CsPa3O2N4 (C2/c) by r²SCAN+rVV10 → enthalpy of formation -2.35 eV per atom
Cs3CuSi4 (P-4m2, #115) by HSE06 → enthalpy of formation -0.03 eV per atom
zirconium monogermanide (Pnma, #62) by r²SCAN → enthalpy of formation -0.88 eV per atom
CeTh6HfO16 (F-43m, #216) by r²SCAN → enthalpy of formation -4.04 eV per atom